LiBe6H13 [C2/c] was studied in r2SCAN, where its ρ_calc equals 0.76 g/cm^3 and its decomposition energy ΔEd (compound minus competing phases) equals 14 meV atom⁻¹.
Within r2SCAN, orthorhombic Bi2MnNa2 [Ibam] is found to have a ρ_calc of 5.56 g/cm^3, a decomposition energy ΔEd (compound minus competing phases) of 157 meV atom⁻¹, a cohesive energy of 2.20 eV per atom and a DOS(EF) of 0.37 per eV per atom.
Within PBE, cubic Os3MoTa4 [Im-3m] is found to have a ρ_calc of 17.70 g/cm^3, a decomposition energy ΔEd (compound minus competing phases) of 16 meV atom⁻¹, a cohesive energy of 8.32 eV per atom and a DOS(EF) of 0.84 per eV per atom.
Within r2SCAN+rVV10, YFeB [P4/nmm] is found to have a ρ_calc of 5.47 g/cm^3, a decomposition energy ΔEd (compound minus competing phases) of 13 meV atom⁻¹, a cohesive energy of 5.51 eV per atom and a DOS(EF) of 0.58 per eV per atom.
tetragonal Li4Rb2Te3 [I4/mmm] was studied in r2SCAN, where its ρ_calc equals 3.66 g/cm^3, its decomposition energy ΔEd (compound minus competing phases) equals 11 meV atom⁻¹ and its cohesive energy equals 2.85 eV per atom.
Measurements on BeCl2 (phase not stated) find a density of 1.899 g/cm³ (298 K) and a cohesive energy of 1058.1 kJ/mol, or 3.6555 eV per atom (298 K, standard enthalpy of atomisation). monoclinic BeCl2 [P21/c] was studied in r2SCAN+rVV10, where its ρ_calc equals 2.15 g/cm^3 and its cohesive energy equals 3.85 eV per atom.
Within r2SCAN, CaIn2Te4 [I422] is found to have a ρ_calc of 5.34 g/cm^3, a decomposition energy ΔEd (compound minus competing phases) of 71 meV atom⁻¹ and a cohesive energy of 3.08 eV per atom.
Within r2SCAN, trigonal Pt9Ca2B4 [P-3m1] is found to have a ρ_calc of 13.35 g/cm^3, a cohesive energy of 5.98 eV per atom and a DOS(EF) of 0.31 per eV per atom.
tetragonal NiLiKSe2 [I-4m2] was studied in r2SCAN+rVV10, where its ρ_calc equals 4.04 g/cm^3, its decomposition energy ΔEd (compound minus competing phases) equals 64 meV atom⁻¹, its cohesive energy equals 3.51 eV per atom and its DOS(EF) equals 0.30 per eV per atom.
tetragonal GaMn6Ge [I-4m2] was studied in r2SCAN, where its ρ_calc equals 7.06 g/cm^3, its cohesive energy equals 3.40 eV per atom and its DOS(EF) equals 0.52 per eV per atom.
Measurements on Ta2C (P-3m1) find a density of 15.1 g/cm³ (298 K). Measurements on Ta2C (hexagonal) find a cohesive energy of 8.58 eV per atom (atomization energy from thermochemical data at 298 K). Within PBE, alpha-Ta2C [P-3m1] is found to have a ρ_calc of 14.83 g/cm^3, a decomposition energy ΔEd (compound minus competing phases) of -112 meV atom⁻¹, a cohesive energy of 8.66 eV per atom and a DOS(EF) of 0.22 per eV per atom.
Within r2SCAN+U, Al5CrO6(OH)6 [P21/m] is found to have a ρ_calc of 3.55 g/cm^3 and a decomposition energy ΔEd (compound minus competing phases) of 4 meV atom⁻¹.
Within r2SCAN, monoclinic AuLiO2 [C2/m] is found to have a ρ_calc of 8.69 g/cm^3, a decomposition energy ΔEd (compound minus competing phases) of 86 meV atom⁻¹ and a cohesive energy of 3.61 eV per atom.
rhombohedral ThAlTe3 [R-3] was studied in r2SCAN+rVV10, where its ρ_calc equals 5.93 g/cm^3, its decomposition energy ΔEd (compound minus competing phases) equals 130 meV atom⁻¹ and its cohesive energy equals 4.42 eV per atom.
Within r2SCAN, trigonal ScLiTe2 [P-3m1] is found to have a ρ_calc of 4.90 g/cm^3, a decomposition energy ΔEd (compound minus competing phases) of -45 meV atom⁻¹ and a cohesive energy of 3.93 eV per atom.
Within r2SCAN, HgNpO4 [Cmmm] is found to have a ρ_calc of 8.99 g/cm^3 and a cohesive energy of 4.82 eV per atom.